clean Cu(111), surface Cu atom (bonded to 9 Cu, and to Zr of the adsorbate; 0.3 Å below the adsorbate-free surface's top heavy atom) beside intact adsorbed ZrI4, at a coverage of 1.14/nm² / RPBE ΔSCF on r2SCAN+rVV10 geometries (remark: its lab check passed, but had no case like this) / core-level Cu 2p3/2 binding energy (from the Fermi level, calibrated to one measured line) 933.31 eV / core-level Cu 2p3/2 binding-energy shift (relative to the substrate's own line) 0.50 eV